Computed values

CrCo<sub>2</sub>Ga (#123), neutral hydrogen at an interstitial site, 32-site supercell, all Δμ = 0 relative to the elemental phases; PBEsol; ΔE<sub>f</sub>: -0.16 eV
CaMgCu2P2 (P-3m1), (11-20) surface, 5.9 Å film; HSE06; calculated VBM–CBM gap: 0.64 eV
ordered ZnS<sub>0.75</sub>Se<sub>0.25</sub> (#160), mercury substituting for zinc (site 3 of 4), substituted fraction x = 1/16; HSE06 (remark: doubtful: it includes the strain energy of another functional's geometry); energy of substitution: 1.54 eV
Cd<sub>2</sub>OS (#36), neutral sulfur monovacancy, 32-site supercell, all Δμ = 0 relative to the elemental phases; PBEsol; ΔE<sub>f</sub>: 1.85 eV
U3ReO12 (Im-3m); HISS (remark: doubtful); density of states within about 0.4 eV of the Fermi energy: 0.198 states/eV per atom; spin polarization near E<sub>F</sub>: 97.23 %
Rh5GaS8 (I-4m2), neutral Rh vacancy (6-fold site), 28-atom cell, from the pure elements; HSE06 (remark: doubtful: it includes the strain energy of another functional's geometry); ΔE<sub>f</sub>: 1.78 eV
silica (#155); HSE06@PBE; calculated VBM–CBM gap: 7.50 eV; vs lab value: SiO2 (phase not stated): band gap 9.0 eV (300 K)
ordered Sn<sub>0.8</sub>Ge<sub>0.2</sub>Te (#12), neutral oxygen at an interstitial site, 30-site supercell, all Δμ = 0 relative to the elemental phases; SevenNet-l3i5 (machine-learned potential); ΔE<sub>f</sub>: -1.17 eV
(0 1 0) LiCNS surface (#62), 5.4 Å thick; HSE06 (remark: doubtful: the cells may differ in a second way, such as a distortion that only some of them made, so their differences needn't come from the stated change); calculated VBM–CBM gap: 5.06 eV
(1 1 0) WPt<sub>5</sub>Cu<sub>4</sub> surface (#123), 5.9 Å thick; HISS; work function Φ: 5.15 eV
Ca2Pt3CuAl4 (P-4m2), neutral Pt vacancy (4-fold site), 30-atom cell; r2SCAN; mean outward NN displacement Δr around the defect: -0.265 Å; maximum atomic displacement in the host lattice: 0.291 Å
Ni<sub>3</sub>ZnSi<sub>2</sub> (#191), palladium substituting for nickel, substituted fraction x = 1/18; optPBE-vdW; density of states within about 0.4 eV of the Fermi energy: 0.419 states/eV per atom
(0 1 0) SrCa<sub>2</sub>Te<sub>3</sub> surface (#71), 6.4 Å thick; PBEsol; EA: 2.91 eV
Tl2WBr6 (I4/m), (101) surface, 17.6 Å film; r2SCAN; mean nearest-neighbour distance: 2.711 Å; film thickness (nucleus to nucleus): 15.13 Å; minimum distance between any two atoms: 2.501 Å
YRh2Bi2 (Pmmn), (010) surface, 9.5 Å film; TM; work function Φ: 3.63 eV
V9W (P21/m), (100) surface, 14.0 Å film; HSE03; work function Φ: 3.84 eV